1. bare Cu(111), surface Cu atom (bonded to 9 Cu, and to S of the adsorbate; 0.1 Å above the adsorbate-free surface's top heavy atom) beside intact adsorbed thiophene, coverage 1.14 per nm²: r2SCAN on r2SCAN+rVV10 geometries net Bader charge of the copper atom in the ground state 0.06 e, Bader charge on core-ionised Cu, counting the hole's positive charge 0.55 e
2. titanium nitride (space group #225), Ti-site Cu at the energy barrier top for 1/2[1-10] shear on (110): DFT-r2SCAN Bader charge of Cu at the site nearest the fault plane 0.71 e, dNN(Cu), site closest to fault plane 1.952 Å, Bader charge on Cu in the bulk-like region far from the fault 0.78 e, nearest-neighbor distance of Cu far from the fault 2.162 Å, relaxation volume far from the fault 0.4 Å3
3. one additional Cu atom in a densified amorphous SiO2 network, total charge +1, sample mean over the set of cells: DFT-r2SCAN (remark: the glass is a bond-switching model) Bader charge of Cu at the start of migration 0.74 e, net spin moment at the start of migration 0 μB, NN distance of Cu (initial state, IS, of the migration path) 1.91 Å, E_strain of the glass (initial state of migration) 0.53 eV
4. one Cu atom on free-standing monolayer h-BN with a four-atom hole (one N and its three neighbours), where it lands: r2SCAN+rVV10 Bader effective charge of Cu, positive for electron loss 1.04 e, local magnetic moment on the Cu atom from Hirshfeld partitioning 0.01 μB, net spin moment 1 μB, shortest Cu-N distance 1.80 Å, shortest Cu-B distance 2.32 Å
5. ruthenium (space group #194), substitutional Cu solute on the Ru site at the (0001) growth fault (I1): DFT-r2SCAN Bader charge of Cu at the site nearest the fault plane 0.07 e, dNN(Cu), site closest to fault plane 2.665 Å, Bader charge on Cu in the bulk-like region far from the fault 0.07 e, nearest-neighbor distance of Cu far from the fault 2.647 Å, relaxation volume far from the fault -1.2 Å3
6. excess Cu atom dissolved in P-doped SiO2 glass with P:Si of 1:8, total charge +1, sample mean over the set of cells: DFT-r2SCAN (remark: the glass is a bond-switching model) Cu Bader charge, transition-state configuration of migration 0.77 e, total magnetization at the diffusion saddle point 0 μB, d_min(Cu–X), X = any atom, migration saddle point 1.98 Å, distortion energy of the amorphous matrix at the saddle point for migration 0.77 eV
7. cadmium telluride (space group #216), interstitial copper at an intrinsic stacking fault on the (111) plane, net charge +1 e: DFT-r2SCAN Q_Bader(Cu), lowest-energy fault site 0.22 e, nearest-neighbor distance of Cu at the most stable fault site 2.606 Å, Bader charge on Cu in the bulk-like region far from the fault 0.24 e, nearest-neighbor distance of Cu far from the fault 2.643 Å
8. one Cu atom on free-standing pristine monolayer InSe, where it lands: r2SCAN+rVV10 Bader effective charge of Cu, positive for electron loss 0.30 e, shortest Cu-Se distance 2.38 Å, shortest Cu-In distance 2.76 Å
9. tungsten (space group #229), copper diffusion by exchange with a vacancy, substituting for W, as a complex with a vacant W site: DFT-r2SCAN net Bader charge of the Cu atom in the transition state -0.31 e, magnetic moment of Cu at the transition state 0.0 μB, saddle-point relaxation volume -8.1 Å3, minimum Cu-W distance at the transition state 2.65 Å
10. an extra Cu atom in amorphous Mo2C, relaxed from the largest voids, mean over sites: DFT-r2SCAN (remark: a learned potential made the glass) QTAIM charge of Cu at the equilibrium position -0.16 e, volume assigned to copper at rest by Bader partitioning of the charge density 11.0 Å3, atomic magnetic moment of Cu at a local energy minimum 0.0 μB, equilibrium distance between Cu and the closest atom 2.02 Å
11. interstitial Cu in amorphous MgAl2O4, total charge 0, sample mean over the set of cells: DFT-r2SCAN (remark: a learned potential made the glass) Bader charge of Cu at the start of migration 0.06 e, net spin moment at the start of migration 1 μB, NN distance of Cu (initial state, IS, of the migration path) 2.02 Å, E_strain of the glass (initial state of migration) 0.93 eV
12. Cu on Ti's site in amorphous TiN, mean over sites: DFT-r2SCAN (remark: a learned potential made the glass) Bader effective charge of Cu, positive for electron loss 0.55 e, Bader atomic volume of Cu 12.1 Å3, μ(Cu) 0.0 μB, first-neighbour distance of the Cu atom 1.96 Å
13. single Cu atom on freestanding monolayer 1H-MoSe2 with one Mo and three adjacent Se atoms removed from the upper face, in its adsorbed configuration, reached from the upper face: r2SCAN+rVV10 Bader effective charge of Cu, positive for electron loss 0.25 e, local magnetic moment on the Cu atom from Hirshfeld partitioning 0.04 μB, net spin moment 1 μB, shortest Cu-Se distance 2.28 Å, shortest Cu-Mo distance 2.77 Å
14. zirconium carbide (space group #225), copper hopping between interstitial positions: DFT-r2SCAN net Bader charge of the Cu atom in the transition state 0.00 e, magnetic moment of Cu at the transition state 0.0 μB, saddle-point relaxation volume 17.6 Å3, minimum Cu-C distance at the transition state 1.86 Å, minimum Cu-Zr distance at the transition state 2.17 Å